First-principles data

Y3Al in P6_3/mmc, #194 was studied in r2SCAN meta-GGA, where its E_form equals -0.2 eV per atom.
Within r2SCAN meta-GGA, Ti4VMn5 in P4/mmm is found to have an E_form of -0.1 eV per atom.